Computed values

RPBE predicts that Zr-Si divacancy in dizirconium silicide (Zr2Si) (I4/mcm) (remark: the same calculation in r2SCAN missed its lab check on diffusion in compounds; its lowest form is 2 × Si vacancy plus Si on Zr's site) has an energy of the saddle point for c-axis diffusion above the unreconstructed defect configuration of 0.82 eV.